TiMnAu4 in C2/m was studied in DFT-LDA, where its density of states within about 0.2 eV of the Fermi level equals 0.557 states/eV per atom, its spin polarisation near the Fermi level equals 26.02 % and its largest spin moment on one atom equals 3.803 μB. Within MS1, tetragonal Ta3MnRh4 in #139 is found to have a density of states within about 0.2 eV of the Fermi level of 0.699 states/eV per atom, a spin polarisation near the Fermi level of -12.07 % and a largest spin moment on one atom of 3.574 μB. CdZr2N in R-3m was studied in DFT (PBEsol), where its density of states within about 0.2 eV of the Fermi level equals 0.540 states/eV per atom, its mean Fermi velocity equals 3.898 10⁵ m/s, its shear modulus (Hill average) equals 67.16 GPa, its Young's modulus (Hill average) equals 171.8 GPa, its elastic constant C11 equals 247.6 GPa and its elastic constant C12 equals 58.72 GPa. Within SCAN+rVV10, hexagonal Ni4GaAs3 in #187 is found to have a density of states within about 0.2 eV of the Fermi level of 0.528 states/eV per atom. Within OFR2, tetragonal TiZn in #123 is found to have a density of states within about 0.2 eV of the Fermi level of 1.027 states/eV per atom and a mean Fermi velocity of 3.093 10⁵ m/s. cubic La3GaO in #221 was studied in r2SCAN meta-GGA, where its density of states within about 0.2 eV of the Fermi level equals 0.600 states/eV per atom, its Drude plasma energy (mean over directions) equals 3.964 eV and its resistivity times mean free path, ρλ (mean over directions) equals 17.37 10⁻¹⁶ Ω m². NiCuAl in Amm2 was studied in AM05, where its density of states within about 0.2 eV of the Fermi level equals 0.364 states/eV per atom. Within DFT-LDA, rhombohedral Cu3Te2 in #155 (same cell size and shape as Pd3Te2) is found to have a density of states within about 0.2 eV of the Fermi level of 0.759 states/eV per atom. Within PBEsol+SOC, YTa2Si2C in P4/mmm (on the lattice of YMo2Si2C) is found to have a density of states within about 0.2 eV of the Fermi level of 0.418 states/eV per atom. rock-salt LaO in #225 (biaxially strained by +3% in the (001) plane) was studied in HISS+SOC, where its density of states within about 0.2 eV of the Fermi level equals 0.416 states/eV per atom and its mean Fermi velocity equals 8.808 10⁵ m/s. rock-salt TiC (under uniaxial strain of +0.5% in the [110] direction) was studied in HSE06 hybrid DFT, where its density of states within about 0.2 eV of the Fermi level equals 0.096 states/eV per atom, its energy relative to the unstrained cell equals 0.355 meV/atom and its uniaxial stress, positive in tension equals 2.390 GPa. Within r²SCAN-L, IrPt3 in Pmmm is found to have a density of states within about 0.2 eV of the Fermi level of 1.636 states/eV per atom and a mean Fermi velocity of 2.922 10⁵ m/s.